r²SCAN gives SrCu3O4 (strontium copper oxide) [Pm-3n, No. 223] an enthalpy of formation of -1.3 eV/atom.
GGA-PBE gives BeB6 [C2/m] an average volume per atom of 7 Å3/atom.